Simulation summary

- silicon-I, F–Pt defect pair (F_i–Pt_Si), overall spin moment 1 μB when the defect charge is 0, 0 μB when it is -1, metastable arrangement when it is 0: r2SCAN meta-GGA (remark: such values missed their lab check) emission bandwidth at 0 K for electron capture by a center of charge 0 0.11 eV, PL band width W(0 K) for hole capture by the -1 state 0.08 eV